{"compound": "Cu₃CoY₄", "space_group": "Pmm2", "system": "palladium dopant on a copper site (site 3 of 3), 1 in every 12 substituted", "method": "r²SCAN+rVV10", "remark": "doubtful: it includes the strain energy of another functional's geometry", "substitutional energy [eV]": -1.4}
{"compound": "Pd₂Ta", "space_group": "I4/mmm", "system": "(001) surface, 8.4 Å thick", "method": "DFT-PBEsol", "vacuum work function [eV]": 5.1}
{"compound": "TiHf₃S₇Se", "space_group": "Cm", "system": "tantalum dopant on a hafnium site (next to 4 S and 2 Se), 1 in every 9 substituted", "method": "optB88-vdW", "calculated largest spacing between adjacent energy levels near the Fermi level [eV]": 0.529, "calculated electronic gap between occupied and empty levels [eV]": 0.000}
{"compound": "Ti₂HfSiO₈", "space_group": "Imm2", "system": "neutral silicon-on-titanium antisite defect (site 1 of 2), 48-atom cell, chemical potentials of the pure elements", "method": "DFT-HSE06", "remark": "doubtful: it includes the strain energy of another functional's geometry", "E_form [eV]": 2.2}
{"compound": "CoIr", "space_group": "P-6m2", "system": "(11-20) surface, 7.9 Å thick", "method": "DFT-r2SCAN", "vacuum work function [eV]": 4.6}
{"compound": "gray As", "system": "2D sheet, 2L", "method": "rVV10", "effective mass of electrons [m_0]": 0.22}
{"compound": "Ni₃IrSe₈", "space_group": "P-3m1", "system": "2D sheet, 2L", "method": "MS-PBEl", "vacuum work function [eV]": 5.2}
{"compound": "SnZnCu₂Se₄", "space_group": "I-42m", "method": "DFT-HSE06", "remark": "doubtful", "calculated largest spacing between adjacent energy levels near the Fermi level [eV]": 0.750, "lab value": "SnZnCu2Se4 (I-4): band gap 1.04 eV"}
{"compound": "Pt3Ag7", "space_group": "Pmm2", "method": "vdW-DF-cx", "calculated band-gap energy [eV]": 0.0}
{"compound": "Y4RuIr2", "space_group": "R-3m", "system": "(0001) surface, 15.5 Å film", "method": "r²SCAN+D3(BJ)", "vacuum work function [eV]": 2.8}
{"compound": "β-WB", "space_group": "Cmcm", "system": "(100) surface, 6.3 Å film", "method": "DFT (LDA)", "DOS near EF (about ±0.2 eV) [states/eV per atom]": 0.500}
{"compound": "Pt₂Pd₃Yb", "space_group": "Cmmm", "method": "LAK", "remark": "doubtful: it includes the strain energy of another functional's geometry", "formation energy [eV per atom]": -0.5}
{"compound": "LaRuFeSi2", "space_group": "I-4m2", "method": "vdW-DF3-opt2", "DOS near EF (about ±0.4 eV) [states/eV per atom]": 0.664}
{"compound": "InAgMg₁₄", "space_group": "P4/mmm", "system": "neutral nitrogen at an interstitial site, 32-atom cell, chemical potentials of the pure elements", "method": "DFT-r2SCAN", "E_form [eV]": -1.5}
{"compound": "γ-AlTi", "system": "cadmium dopant on an aluminum site, 1 in every 16 substituted", "method": "DFT-HSE06", "DOS near EF (about ±0.4 eV) [states/eV per atom]": 0.602}
{"compound": "NiSrSi₂", "space_group": "R-3m", "system": "(10-10) surface, 4.5 Å thick", "method": "DFT-r2SCAN", "remark": "doubtful", "DOS near EF (about ±0.2 eV) [states/eV per atom]": 0.487}
{"compound": "UNaO₄", "space_group": "R-3m", "system": "neutral vacant uranium site, 24-atom host supercell", "method": "DFT-PBEsol", "largest displacement magnitude among host-lattice atoms [angstrom]": 1.212}
{"compound": "YBa₂S₃", "space_group": "C2/m", "system": "(010) surface, 18.9 Å thick", "method": "DFT-r2SCAN", "vacuum work function [eV]": 2.3}
{"compound": "ZrSc₂YSb₂", "space_group": "I4mm", "system": "(100) surface, 4.2 Å thick", "method": "DFT (LDA)", "vacuum work function [eV]": 3.6}
{"compound": "InCuSrSe₃", "space_group": "Cmcm", "method": "PET-OMat-S (machine-learned potential)", "volume [A^3/atom]": 24}
{"compound": "Sc₂Se", "space_group": "Pnma", "system": "(100) surface, 14.4 Å thick", "method": "HSE12", "DOS near EF (about ±0.2 eV) [states/eV per atom]": 0.591}
{"compound": "Ti5In2Sb", "space_group": "I4/mmm", "system": "neutral Sb vacancy, 32-atom cell", "method": "DFT-HSE06", "DOS near EF (about ±0.4 eV) [states/eV per atom]": 0.675}
{"compound": "stannite ZnCu₂GeSe₄", "space_group": "I-42m", "system": "chromium dopant on a germanium site, 1 in every 4 substituted", "method": "DFT-r2SCAN", "calculated electronic gap between occupied and empty levels [eV]": 0.032}
{"compound": "Al₃Ni₂Ru₃Ti₂", "space_group": "P4mm", "system": "palladium dopant on a nickel site (next to 4 Al, 4 Ni, 2 Ru and 4 Ti), 1 in every 8 substituted", "method": "DFT-HSE06", "DOS near EF (about ±0.4 eV) [states/eV per atom]": 0.211}
{"compound": "LiNbO3-type ZnGeO3", "space_group": "R3c", "system": "Au substituting for Zn, 1 in 8", "method": "DFT-HSE06", "calculated largest spacing between adjacent energy levels near the Fermi level [eV]": 2.021, "calculated electronic gap between occupied and empty levels [eV]": 2.021, "net magnetic moment of the simulation cell (spin only) [μ_B]": 1, "max. atomic spin moment ms [μ_B]": 0.571}
{"compound": "NiCoZr₂", "space_group": "P2₁/m", "method": "DFT-r2SCAN", "min. internuclear distance [angstrom]": 2.614}
{"compound": "BiInPt₅", "space_group": "P4/mmm", "method": "DFT-r2SCAN", "lattice constant a [angstrom]": 4.022, "c-axis length [angstrom]": 7.867}
{"compound": "MnBaP₂Se₈", "space_group": "P-3", "system": "(10-10) surface, 10.5 Å thick", "method": "DFT-PBEsol", "ionization potential [eV]": 5.5}
{"compound": "PtTa", "space_group": "Cmcm", "method": "PET-MAD-S 1.6 (machine-learned potential)", "remark": "without LO-TO splitting", "ω_max(Γ) [cm-1]": 184}
{"compound": "α″-Fe₈N", "system": "(101) surface, 4.1 Å thick", "method": "r²SCAN+SOC", "vacuum work function [eV]": 4.7}
{"compound": "SnLaMg", "space_group": "I4/mmm", "method": "SOGGA", "DOS near EF (about ±0.2 eV) [states/eV per atom]": 0.530}
{"compound": "BiSc₇Te₂Se₂", "space_group": "P1", "system": "dopants on nearby sites", "method": "vdW-DF3-opt1", "remark": "doubtful: it includes the strain energy of another functional's geometry", "binding energy Eb of the defect pair (negative for attraction) [eV]": -0.810}